Computed values

With HSE06, as a correction to r2SCAN, we obtain for NaScSi2O6(1 1 0) surface (C2/c) an electron affinity by HSE06 of 1.10 eV and an ionisation energy by HSE06 at the most stable face of 8.17 eV.
With r²SCAN, we obtain for Mn4N3(0 0 1) surface (P4/mmm) a surface energy of 0.97 J/m2.
Calculations on YZr4N4 (C2/m) (slab: large) with r²SCAN (remark: −3.07 eV on another face) yield an adsorption energy of OH by r2SCAN of -1.871 eV.
Calculations on CuGe2As3 (Cc) with GGA-PBEsol yield a formation energy of -0.01 eV/atom.